DFT results

We ran DFT (r2SCAN) on a pair of hydrogen and oxygen interstitials in copper (Fm-3m) (pair at 4.40 Å in a cell of 108 lattice sites, no bridging host atoms, 6 Cu in the first shell of H, 6 in that of O) and found that its relaxation volume difference ΔΩ_rel (pair minus sum of isolated defects) is -0.1 Å3, its greatest distance moved by a host atom is 0.19 Å, its Bader charge on H is -0.28 e, its shortest H-Cu interatomic distance is 1.82 Å, its Bader charge on O is -1.14 e and its shortest O-Cu interatomic distance is 1.96 Å.